With r2SCAN+rVV10, we obtain for hexagonal GeI2 in P6_3mc, hexagonal a formation energy from the elements of -0.3 eV atom⁻¹. Measurements on GeI2 (P-3m1) find a formation enthalpy of -88.002 kJ/mol (298 K).
With r²SCAN, we obtain for cubic TlI in I-43m, cubic a formation energy from the elements of -0.6 eV atom⁻¹. In experiments on TlI (α), the formation enthalpy is -29.56 kcal/mol (298 K).
With r2SCAN+U+rVV10, we obtain for rhombohedral Na3Cr4F12 in R-3, rhombohedral a formation energy from the elements of -2.9 eV atom⁻¹.
Calculations on rhombohedral Cs2Co2O5 in R-3m, rhombohedral with r2SCAN+U yield a formation energy from the elements of -1.2 eV atom⁻¹.
With r2SCAN+rVV10, we obtain for tetragonal RbTlBr4 in I4_1/a, tetragonal a formation energy from the elements of -1.1 eV atom⁻¹.
Calculations on cubic Sb in P4_132, cubic with GGA-PBE yield a formation energy from the elements of 0.3 eV atom⁻¹. In the lab, Sb (amorphous, IV explosive) shows a formation enthalpy of 2.54 kcal/mol, or 0.11 eV/atom (298 K).
With r²SCAN, we obtain for orthorhombic Cs2CrCl4 in Cmce, orthorhombic a formation energy from the elements of -2.0 eV atom⁻¹.
With r²SCAN, we obtain for monoclinic Ba2UO2(PO4)2 in C2/m, monoclinic a formation energy from the elements of -3.1 eV atom⁻¹.
With r2SCAN+rVV10, we obtain for rhombohedral Y2GeI2 in R-3m, rhombohedral a formation energy from the elements of -1.4 eV atom⁻¹.
With r²SCAN, we obtain for cubic Cs2CdMnF6 in Fm-3m, cubic a formation energy from the elements of -2.9 eV atom⁻¹.
With r²SCAN, we obtain for hexagonal Ni3Cd2In in P6/mmm, hexagonal a formation energy from the elements of 0.0 eV atom⁻¹.
With r²SCAN, we obtain for orthorhombic VOF in Pca2_1, orthorhombic a formation energy from the elements of -2.9 eV atom⁻¹.
With r²SCAN, we obtain for ScHfNi2 in Fm-3m a formation energy from the elements of -0.4 eV atom⁻¹.
Calculations on rhombohedral NaTlO2 in R-3m, rhombohedral with r²SCAN yield a formation energy from the elements of -1.2 eV atom⁻¹.
Calculations on orthorhombic Li7Pt2Ga in Imma, orthorhombic with GGA-PBE yield a formation energy from the elements of -0.4 eV atom⁻¹.
Calculations on trigonal Li2TcI6 in P-31m, trigonal with r2SCAN+rVV10 yield a formation energy from the elements of -0.7 eV atom⁻¹.